Task: estimate the r2SCAN + SOC result for CB electrons in BaCuGaF6 in C2.
Answer: Seebeck coefficient at room temperature and a carrier concentration of 1e+18 cm⁻³ -441 μV K⁻¹, Seebeck coefficient at room temperature and a carrier concentration of 1e+19 cm⁻³ -247 μV K⁻¹ and Seebeck coefficient at room temperature and a carrier concentration of 1e+20 cm⁻³ -88 μV K⁻¹

Task: estimate the HSE06 + SOC result for holes in AuAsTe in Pca21.
Answer: Seebeck coefficient at room temperature and a carrier concentration of 1e+18 cm⁻³ 530 μV K⁻¹, Seebeck coefficient at room temperature and a carrier concentration of 1e+19 cm⁻³ 336 μV K⁻¹, Seebeck coefficient at room temperature and a carrier concentration of 1e+20 cm⁻³ 163 μV K⁻¹ and Seebeck coefficient at room temperature and a carrier concentration of 1e+21 cm⁻³ 48 μV K⁻¹

Q: What does HSE06 + SOC give for CB electrons in La2TeS2 in P-3m1?
A: The Seebeck coefficient at room temperature and a carrier concentration of 1e+18 cm⁻³ is -477 μV K⁻¹, the Seebeck coefficient at room temperature and a carrier concentration of 1e+19 cm⁻³ is -282 μV K⁻¹, the Seebeck coefficient at room temperature and a carrier concentration of 1e+20 cm⁻³ is -112 μV K⁻¹ and the Seebeck coefficient at room temperature and a carrier concentration of 1e+21 cm⁻³ is -39 μV K⁻¹.

Q: What does HSE06 + SOC give for electrons in MgSO4·H2O in C2/c?
A: The Seebeck coefficient at room temperature and a carrier concentration of 1e+18 cm⁻³ is -405 μV K⁻¹, the Seebeck coefficient at room temperature and a carrier concentration of 1e+19 cm⁻³ is -214 μV K⁻¹ and the Seebeck coefficient at room temperature and a carrier concentration of 1e+20 cm⁻³ is -69 μV K⁻¹.

Task: estimate the r2SCAN + SOC result for hole carriers in Sn2WO5 in P21/c.
Answer: Seebeck coefficient at room temperature and a carrier concentration of 1e+18 cm⁻³ 678 μV K⁻¹, Seebeck coefficient at room temperature and a carrier concentration of 1e+19 cm⁻³ 480 μV K⁻¹, Seebeck coefficient at room temperature and a carrier concentration of 1e+20 cm⁻³ 284 μV K⁻¹ and Seebeck coefficient at room temperature and a carrier concentration of 1e+21 cm⁻³ 102 μV K⁻¹

Task: estimate the r2SCAN + SOC result for hole carriers in DyIr3B2 in P6/mmm (remark: The undoped crystal's own electrons and holes change the coefficient by 10 μV/K or more up to 10²¹ per cm³ at 300 K, up to 10²¹ at 600 K and up to 10²¹ at 900 K, and the second set's often at heavier doping and lower temperature too. Those values, of which some even have their sign reversed, hang on the overlap, and on giving electrons and holes the same relaxation time. r2SCAN can close a real gap. In the DFT code and without spin-orbit coupling, HSE06 gives these bands no gap).
Answer: Seebeck coefficient at room temperature and a carrier concentration of 1e+18 cm⁻³ -11 μV K⁻¹, Seebeck coefficient at room temperature and a carrier concentration of 1e+19 cm⁻³ -11 μV K⁻¹, Seebeck coefficient at room temperature and a carrier concentration of 1e+20 cm⁻³ -11 μV K⁻¹ and Seebeck coefficient at room temperature and a carrier concentration of 1e+21 cm⁻³ -9 μV K⁻¹

Task: estimate the HSE06 + SOC result for CB electrons in β-BaZn2P2.
Answer: Seebeck coefficient at room temperature and a carrier concentration of 1e+18 cm⁻³ -368 μV K⁻¹, Seebeck coefficient at room temperature and a carrier concentration of 1e+19 cm⁻³ -180 μV K⁻¹ and Seebeck coefficient at room temperature and a carrier concentration of 1e+20 cm⁻³ -53 μV K⁻¹

Task: estimate the r2SCAN + SOC result for electrons in cubic SrHfO3 in Pm-3m.
Answer: Seebeck coefficient at room temperature and a carrier concentration of 1e+18 cm⁻³ -481 μV K⁻¹, Seebeck coefficient at room temperature and a carrier concentration of 1e+19 cm⁻³ -287 μV K⁻¹, Seebeck coefficient at room temperature and a carrier concentration of 1e+20 cm⁻³ -119 μV K⁻¹ and Seebeck coefficient at room temperature and a carrier concentration of 1e+21 cm⁻³ -40 μV K⁻¹

Q: What does HSE06 + SOC give for CB electrons in AgPS3 in C2/m?
A: The Seebeck coefficient at room temperature and a carrier concentration of 1e+18 cm⁻³ is -553 μV K⁻¹, the Seebeck coefficient at room temperature and a carrier concentration of 1e+19 cm⁻³ is -356 μV K⁻¹, the Seebeck coefficient at room temperature and a carrier concentration of 1e+20 cm⁻³ is -169 μV K⁻¹ and the Seebeck coefficient at room temperature and a carrier concentration of 1e+21 cm⁻³ is -49 μV K⁻¹.

Task: estimate the HSE06 + SOC result for electrons in KCa4(BO3)3 in Ama2.
Answer: Seebeck coefficient at room temperature and a carrier concentration of 1e+18 cm⁻³ -411 μV K⁻¹, Seebeck coefficient at room temperature and a carrier concentration of 1e+19 cm⁻³ -220 μV K⁻¹ and Seebeck coefficient at room temperature and a carrier concentration of 1e+20 cm⁻³ -70 μV K⁻¹

Q: What does r2SCAN + SOC give for holes in Ag2CdGeS4 in I-42m (remark: The undoped crystal's own electrons and holes change the coefficient by 10 μV/K or more up to 10¹⁸ per cm³ at 900 K, and the second set's often at heavier doping and lower temperature too. Those values hang on the gap, and on giving electrons and holes the same relaxation time. r2SCAN usually makes a gap too narrow. HSE06 gives these bands a gap of 1.63 eV)?
A: The Seebeck coefficient at room temperature and a carrier concentration of 1e+18 cm⁻³ is 599 μV K⁻¹, the Seebeck coefficient at room temperature and a carrier concentration of 1e+19 cm⁻³ is 404 μV K⁻¹, the Seebeck coefficient at room temperature and a carrier concentration of 1e+20 cm⁻³ is 229 μV K⁻¹ and the Seebeck coefficient at room temperature and a carrier concentration of 1e+21 cm⁻³ is 91 μV K⁻¹.

Q: What does HSE06 + SOC give for CB electrons in SrZrTeO6 in P-31c?
A: The Seebeck coefficient at room temperature and a carrier concentration of 1e+18 cm⁻³ is -489 μV K⁻¹, the Seebeck coefficient at room temperature and a carrier concentration of 1e+19 cm⁻³ is -296 μV K⁻¹, the Seebeck coefficient at room temperature and a carrier concentration of 1e+20 cm⁻³ is -136 μV K⁻¹ and the Seebeck coefficient at room temperature and a carrier concentration of 1e+21 cm⁻³ is -37 μV K⁻¹.